Compound; Symmetry; Theory; Result
Ba2AgSn6; P-3m1; r2SCAN; ρλ along the worst axis 46.5 ×10⁻¹⁶ Ω m²
Sr2MgZn3Ge4; P-4m2; r2SCAN; ρλ along the worst axis 143 ×10⁻¹⁶ Ω m²
Pd₆GeAs₂; P-62m; r2SCAN; ρλ along the worst axis 18.0 ×10⁻¹⁶ Ω m²
Ta₅Rh; Cmmm; r2SCAN; ρλ along the worst axis 16.7 ×10⁻¹⁶ Ω m²
Rb₃Y₂ThS₆; C2/m; r2SCAN+rVV10; ρλ along the worst axis 54.0 ×10⁻¹⁶ Ω m²
Sc₂FeGeC; P4/mmm; r2SCAN; ρλ along the worst axis 37.8 ×10⁻¹⁶ Ω m²
Zr₈Al; I4/mmm; r2SCAN; ρλ along the worst axis 16.9 ×10⁻¹⁶ Ω m²
Ni₂Cu₃Au₄; C2/m; r2SCAN; ρλ along the worst axis 9.70 ×10⁻¹⁶ Ω m²
MgHfIr₂; P4/mmm; r2SCAN; ρλ along the worst axis 308 ×10⁻¹⁶ Ω m²
LaZn₂GaGe; Imm2; r2SCAN; ρλ along the worst axis 48.1 ×10⁻¹⁶ Ω m²
CaNi₅; P6/mmm; r2SCAN; "ρλ along the worst axis 11.8 ×10⁻¹⁶ Ω m²; transport spin polarisation 17 %"
Pd₂ZnAl₂; P4/mbm; r2SCAN; ρλ along the worst axis 19.1 ×10⁻¹⁶ Ω m²
Yb2Pd2In; P4/mbm; r2SCAN; ρλ along the worst axis 19.7 ×10⁻¹⁶ Ω m²
LaMg₆In₂; P4/mmm; r2SCAN; ρλ along the worst axis 19.4 ×10⁻¹⁶ Ω m²
La₃Ga₄Si₆; P-3m1; r2SCAN; ρλ along the worst axis 80.7 ×10⁻¹⁶ Ω m²
HfMn₂Ga₄; I4/mmm; r2SCAN; ρλ along the worst axis 22.9 ×10⁻¹⁶ Ω m²
Zr2Ni2Cu; P4/mbm; r2SCAN; ρλ along the worst axis 13.6 ×10⁻¹⁶ Ω m²
Ho₂Al₃Si₂; C2/m; r2SCAN; ρλ along the worst axis 22.3 ×10⁻¹⁶ Ω m²
Y2HfIr4Ge3; P-4m2; r2SCAN; ρλ along the worst axis 34.5 ×10⁻¹⁶ Ω m²
Sr₂Ni₄ZnSb₃; P-4m2; r2SCAN; ρλ along the worst axis 25.4 ×10⁻¹⁶ Ω m²
HfTaAs; Pnma; r2SCAN; ρλ along the worst axis 24.4 ×10⁻¹⁶ Ω m²
Ca3Mg; P63/mmc; r2SCAN; "ρλ along the worst axis 20.8 ×10⁻¹⁶ Ω m²; transport spin polarisation 17 %"
Ba₂AgZnN; P2₁/m; r2SCAN+rVV10; "ρλ along the worst axis 61.2 ×10⁻¹⁶ Ω m²; transport spin polarisation 0.0 %"
Ta₄NbW₃; Pmmm; r2SCAN; ρλ along the worst axis 8.24 ×10⁻¹⁶ Ω m²